First-principles data

SiC (P63mc), P on C's site at the threading edge (a-type) dislocation, 4H polytype, Burgers vector 1/3⟨11-20⟩, line along [0001], glide plane (1-100), lowest core structure found, one defect per 10.1 Å of line; DFT (r2SCAN); distance between P and its closest neighboring atom at the core, charge 0: 2.22 Å; Löwdin charge on P at the dislocation core in charge state 0: -0.05 e; Hirshfeld-projected atomic moment of phosphorus at the dislocation core for defect charge 0: 0.06 μB; distance from the dislocation core center to the most stable site, q = 0: 0.7 Å; excess Voronoi volume of its most stable site in the clean dislocation core, for charge state 0: 35.0 %
GaAs (F-43m), P dopant on the As sublattice at the Ga-core Lomer dislocation (pure edge), Burgers vector 1/2⟨110⟩, line along ⟨110⟩, glide plane (001), core structure: 5/7 ring, one defect per 16.0 Å of line; DFT (r2SCAN) (remark: the crystal between the cell's cores is strongly sheared); shortest interatomic distance from P in the bulk crystal (charge state 0): 2.39 Å; Lowdin charge of P, bulk defect in charge state 0: -0.07 e; relaxation volume in the bulk, charge state 0: -5.4 Å3